{"compound": "gaseous ZrO2", "system": "name: zirconium dioxide", "method": "B2GP-PLYP-D3(BJ)//ωB97X-D3(BJ)", "remark": "this method's mean absolute error is over its lab check's limit", "electron affinity (adiabatic) [eV]": 1.59}
{"compound": "gaseous Hf(NiPr2)(OMe)2", "system": "name: (diisopropylamido)dimethoxohafnium", "method": "ωB97M-V//ωB97X-D3(BJ)", "remark": "not checked against measurements", "electron affinity (adiabatic) [eV]": 0.25}
{"compound": "gaseous GeH3(hmds)", "system": "name: (bis(trimethylsilyl)amino)germane", "method": "r2SCAN-D4//ωB97X-D3(BJ)", "remark": "not checked against measurements; the ion is at best metastable", "electron affinity (adiabatic) [eV]": -0.29, "anion vertical electron detachment energy (VEDE) [eV]": 1.75}
{"compound": "gaseous Cu(acac)(py)", "system": "name: (acetylacetonato)(pyridine)copper", "method": "r2SCAN-D4//ωB97X-D3(BJ)", "remark": "not checked against measurements", "electron affinity (adiabatic) [eV]": 0.50, "anion vertical electron detachment energy (VEDE) [eV]": 0.62}
{"compound": "gaseous Cr(CO)5(CNMe)", "system": "name: pentacarbonyl(methyl isocyanide)chromium", "method": "ωB97M-V//ωB97X-D3(BJ)", "remark": "not checked against measurements", "adiabatic electron affinity (optimised anion fragmented but still loosely held together) [eV]": 0.44, "E(neutral) − E(anion) at the optimised anion geometry (weakly bound fragments) [eV]": 2.62}
{"compound": "gaseous TiCl4(NCMe)", "system": "name: (acetonitrile)tetrachlorotitanium", "method": "CCSD(T)//ωB97X-D3(BJ)", "remark": "not checked against measurements; a large triples correction; the ion may have a lower form", "adiabatic electron affinity (optimised anion fragmented but still loosely held together) [eV]": 2.77}
{"compound": "gaseous CoCp(chd)", "system": "name: (1,3-cyclohexadiene)(cyclopentadienyl)cobalt", "method": "B2GP-PLYP-D3(BJ)//ωB97X-D3(BJ)", "remark": "not checked against measurements; the double hybrid and the other functionals disagree", "electron affinity (adiabatic) [eV]": -1.02}
{"compound": "gaseous InH3(AsH3)", "system": "name: (arsine)trihydridoindium", "method": "PBE0-D3(BJ)//ωB97X-D3(BJ)", "remark": "not checked against measurements", "adiabatic electron affinity including structural rearrangement of the anion [eV]": 0.65, "vertical detachment energy of the rearranged anion [eV]": 2.40}